Simulation summary

| Formula | Symmetry | Theory | Result |
|---|---|---|---|
| Sr3Rh | Cmcm | r2SCAN+rVV10 | plasma frequency 2.66 eV; rms Fermi velocity 3.90 ×10⁵ m/s; resistivity times mean free path 28.6 ×10⁻¹⁶ Ω m²; lowest plasma frequency 2.33 eV; highest plasma frequency 3.12 eV; resistivity times mean free path along best axis 20.6 ×10⁻¹⁶ Ω m² |
| C₄H₈N₁₀O₂ | No. 2 | r2SCAN+rVV10 shifted to the HSE06 gap | refractive index at 589 nm (at 35° from a) 1.51; refractive index at 589 nm (at 27° from b) 1.83; refractive index at 589 nm (at 55° from a) 2.24 |